{"compound": "cleavage of NiCl2* into NiCl* and Cl* on NiSi(111) with Ni/Si termination and 6.9 preadsorbed Cl per nm²", "system": "surface cell area 1.16 nm²", "method": "harmonic transition-state theory on r2SCAN+rVV10//rev-vdW-DF2", "remark": "the same calculation in rev-vdW-DF2 missed its lab check on clean surfaces' barriers; the layer rearranges into a higher form than its reference, and a lower one may exist; the saddle has no imaginary mode on a rigid slab", "log10 of the forward rate constant in s⁻¹ (200 °C)": 6.2, "log10 of the forward rate constant in s⁻¹ (300 °C)": 7.3, "log10 of the forward rate constant in s⁻¹ (400 °C)": 8.1, "log10 of the backward rate constant in s⁻¹ (300 °C, per site at unit coverages)": 2.7}
{"compound": "CHC(ads) → C2(ads) + H(ads) on C54-TiSi2(131) (Si/Ti termination, a < b < c)", "method": "harmonic transition-state theory on optB88-vdW//rev-vdW-DF2", "remark": "the same calculation in rev-vdW-DF2 missed its lab check on barriers", "log10 of the forward rate constant in s⁻¹ (200 °C)": 3.7, "log10 of the forward rate constant in s⁻¹ (300 °C)": 5.3, "log10 of the forward rate constant in s⁻¹ (400 °C)": 6.5, "log10 of the backward rate constant in s⁻¹ (300 °C, per site at unit coverages)": 6.2}
{"compound": "reaction Al(CH3CH(CH2)CH3)(EtCp)* → Al(EtCp)* + CH3CH(CH2)CH3* on Al-terminated RuAl(100)", "method": "harmonic transition-state theory on RPBE//rev-vdW-DF2", "log10 of the forward rate constant in s⁻¹ (200 °C)": 9.2, "log10 of the forward rate constant in s⁻¹ (300 °C)": 10.1, "log10 of the forward rate constant in s⁻¹ (400 °C)": 10.8, "log10 of the backward rate constant in s⁻¹ (300 °C, per site at unit coverages)": 8.2}
{"compound": "reaction ScCp3* + H* → ScCp2* + CpH* on Al/Sc-terminated Al3Sc(111) precovered with 6.9 H per nm²", "system": "surface cell area 2.03 nm²", "method": "harmonic transition-state theory on r2SCAN+rVV10//rev-vdW-DF2", "remark": "the same calculation in rev-vdW-DF2 missed its lab check on clean surfaces' barriers; the surface itself rearranges; the search may have missed a lower arrangement of the layer; a lower path, on which other bonds change too, may exist; only an estimate, as no saddle converged; may be too fast, as any rise to the separated fragments isn't counted", "log10 of the forward rate constant in s⁻¹ (200 °C, per site at unit coverages)": -9.9, "log10 of the forward rate constant in s⁻¹ (300 °C, per site at unit coverages)": -5.7, "log10 of the forward rate constant in s⁻¹ (400 °C, per site at unit coverages)": -2.8}